Computed values

Calculations on NaZnHCl2 [Pmmm] (at 15 GPa) with HSE06@PBE yield a calculated band-gap energy of 3.4 eV. With rSCAN, we obtain for Ga2Al2P3As [Pm] (+3.6% biaxial strain in the (100) plane) a calculated band-gap energy of 1.2 eV. With DFT-PBE, we obtain for ordered ZnS0.5Te0.5 [P-4m2] a calculated band-gap energy of 0.9 eV. Experiment gives ZnS0.5Te0.5 (alloy) a band gap of 2.36 eV. With HSE06@PBE, we obtain for Cd4S3Se [Pm] a calculated band-gap energy of 1.8 eV.